1. KAg9Zn2 [I41/amd]: r²SCAN crystal density 8.26 g/cc, formation energy with respect to competing phases 31 meV per atom, cohesive energy E_c 2.46 eV atom⁻¹, density of states at the Fermi energy 0.32 per eV per atom
2. InTcZr2 [P4/mmm]: r2SCAN+rVV10 formation energy from the elements -0.47 eV atom⁻¹